compound, symmetry, system, functional, result
CoCs3Br5(100), I4/mcm, "top layer Cs, then 2 Br", r2SCAN+U+rVV10, outward relaxation of surface Cs atoms relative to the slab center 0.04 Å
CsCl-type PdMg(110), Pm-3m, "top layer PdMg, then PdMg", r2SCAN, outward relaxation of surface Mg atoms relative to the slab center 0.10 Å; outward relaxation of surface Pd atoms relative to the slab center -0.17 Å
orthorhombic CrBiO3(100), -, "top layer 2 O, then Bi", r2SCAN+U, outward relaxation of surface O atoms relative to the slab center -0.20 Å
anti-La2O3-type Mg3Sb2(0001), -, "top layer a half layer of Mg, then Sb", r2SCAN+rVV10, outward relaxation of surface Mg atoms relative to the slab center -0.90 Å
NbZrO4(110), I4_1md, "top layer 2 O, then ZrNb", r2SCAN, outward relaxation of surface O atoms relative to the slab center 0.07 Å
Ga3IrSc3Si2(10-11), P-62m, "top layer a half layer of Ga, then Sc", r2SCAN, outward relaxation of surface Ga atoms relative to the slab center -0.15 Å
BaPdSn, P21/c, "(010) surface, ending in BaSn over Pd", r2SCAN, outward relaxation of surface Sn atoms relative to the slab center -0.09 Å; outward relaxation of surface Ba atoms relative to the slab center 0.03 Å
Ca2FeO3Cl, P4/nmm, "(102) surface, ending in half a plane of Cl over O, Fe, Ca, O, O, Cl, Ca, Ca, half a plane of Cl and O", r2SCAN+U, outward relaxation of surface Cl atoms relative to the slab center -0.17 Å
RuBiSbO6(10-10), P-31c, "top layer a half layer of Bi2O4, then RuSb", r2SCAN, outward relaxation of surface Bi atoms relative to the slab center -0.29 Å
Ga2Sr3As4(110), C2/c, "top layer As, then Ga", r2SCAN+rVV10, outward relaxation of surface As atoms relative to the slab center 0.18 Å
CrSn2, Fddd, "(010) surface, ending in half a plane of Cr2Sn2 over Sn, Sn, Cr2Sn2 and Sn", r2SCAN, outward relaxation of surface Cr atoms relative to the slab center -0.14 Å; outward relaxation of surface Sn atoms relative to the slab center 0.05 Å
Ag(111), -, "top layer Ag, then Ag", r2SCAN, outward relaxation of surface Ag atoms relative to the slab center -0.01 Å
MnPd2, Pnma, "(100) surface, ending in MnPd over Pd", r2SCAN, outward relaxation of surface Pd atoms relative to the slab center -0.13 Å; outward relaxation of surface Mn atoms relative to the slab center -0.15 Å
Ga3ZnTi2(001), Cmmm, "top layer a half layer of ZnGa2, then Ti2Ga", r2SCAN, outward relaxation of surface Zn atoms relative to the slab center 0.06 Å; outward relaxation of surface Ga atoms relative to the slab center -0.16 Å
Y5Ge4(001), Cmce, "top layer 2 Y, then Ge", r2SCAN, outward relaxation of surface Y atoms relative to the slab center -0.23 Å
Cu5Sn2Te7, C2, "(100) surface, ending in Te over Cu", r2SCAN+rVV10, outward relaxation of surface Te atoms relative to the slab center 0.12 Å
MnNa6Te4(10-10), P6_3mc, "top layer Na, then 2 Na", r2SCAN+rVV10, outward relaxation of surface Na atoms relative to the slab center -0.38 Å
Ga4Pt2Sc3(010), C2/m, "top layer Ga4Pt2Sc3, then Ga4Pt2Sc3", r2SCAN, outward relaxation of surface Pt atoms relative to the slab center -0.13 Å
Nb3InS6(0001), P6_3/mcm, "top layer a half layer of In, then 3 S", r2SCAN, outward relaxation of surface In atoms relative to the slab center 0.02 Å
La2CF2, P-3m1, "(01-11) surface, ending in F over La", r2SCAN, outward relaxation of surface F atoms relative to the slab center 0.04 Å
H6O2ZrF6(11-2), C2/c, "top layer F, then H", r2SCAN+rVV10, outward relaxation of surface F atoms relative to the slab center 0.08 Å
PdP2, C2/c, "(110) surface, ending in half a plane of Pd over P", r2SCAN, outward relaxation of surface Pd atoms relative to the slab center -0.31 Å
SnGe3Te4, Pmmm, "(100) surface, ending in half a plane of Ge2Te2 over SnGeTe2", r2SCAN+rVV10, outward relaxation of surface Ge atoms relative to the slab center -0.38 Å; outward relaxation of surface Te atoms relative to the slab center 0.01 Å
VNaSe2(11-26), R-3m, "top layer Se, then NaV", r2SCAN, outward relaxation of surface Se atoms relative to the slab center 0.03 Å